Simulation summary

formula; space group; system; functional; remark; result
MoVSSe3; P3m1; -; rev-vdW-DF2; -; formation energy -0.7 eV atom⁻¹
V6Ni3Pt; Amm2; at 8 GPa; DFT-r2SCAN; -; "longest center-to-vertex distance in the Pt coordination polyhedron 2.649 Å; relative volume change -3.259 %"
tetragonal Ag2LaSi2; I4/mmm; -; PBEsol+D3; doubtful: it includes the strain energy of another functional's geometry; formation energy -0.6 eV atom⁻¹
orthorhombic PbIn3Ru2; Pmma; -; DFT-HSE06; doubtful: it includes the strain energy of another functional's geometry; energy difference ΔE with respect to the Fmmm ordered configuration 8.230 meV/atom
monoclinic gold(III) chloride; P2_1/c; -; evGW0@r²SCAN; -; computed direct band gap 3.405 eV
HgInGa4Se8; P-42m; +0.5% biaxial strain in the (001) plane; DFT-r2SCAN; -; cell volume per atom 27 Å³/atom
orthorhombic AlFeMn2Ta2; Cmcm; -; HISS; -; magnetization M 1.1 μB per atom
hexagonal InMo3C2; P6_3/mmc; -; PET-OMat-S (machine-learned potential); without LO-TO splitting; highest-frequency Γ mode without LO–TO splitting 567 cm⁻¹
trigonal Mo2ZrSe8; P-3m1; -; PET-OMAD-S+D3(BJ) (machine-learned potential); doubtful: it relaxed to a cell whose proportions differ from the given one's by over 8%; cell volume per atom 26 Å³/atom
MnB2; P6/mmm; -; DFT (LDA); "not the ground state; without LO-TO splitting"; highest-frequency Γ mode without LO–TO splitting 928 cm⁻¹
tetragonal Al4GaP4As; I-4; -; DFT-PBEsol; -; "lowest q = 0 optical phonon frequency ν_opt (minus sign if imaginary) 120.6 cm⁻¹; mean high-frequency relative permittivity 9.019; isotropically averaged refractive index n(λ → ∞) 3.003"
orthorhombic Al6Mn; -; uniaxial ε_[010] = -2.4%, ε⊥ = 0; DFT-HSE06; -; "mean density of states in a window of roughly ±0.4 eV centred on EF 0.204 states/eV per atom; ΔE vs. the undeformed cell 6.415 meV/atom; uniaxial tensile stress (negative in compression) -5.856 GPa"
trigonal Mo5WN3; P3m1; -; DFT-PBEsol; -; formation energy -0.4 eV atom⁻¹
tetragonal vanadium disulfide; P4_2/mnm; [001]–[110] shear strain: +1.12%; PET-MAD-S 1.6 (machine-learned potential); -; "ΔE vs. the undeformed cell 0.536 meV/atom; shearing stress 0.877 GPa"
tetragonal Sn2Cu2Y; P4/nmm; under biaxial strain of +1% in the (001) plane; HSE12s; -; computed VBM–CBM gap 0.0 eV
MgHg4Se2Te3; R3m; -; PBEsol+D3; doubtful: it includes the strain energy of another functional's geometry; formation energy -0.2 eV atom⁻¹